Nb$_2$TaN$_3$ (P$\bar{6}$m2, No. 187), substitutional O on the N site (next to 6 Nb), with 16.7% oxygen / PBEsol (remark: doubtful) / density of states within about 0.4 eV of the Fermi level 0.239 states/eV per atom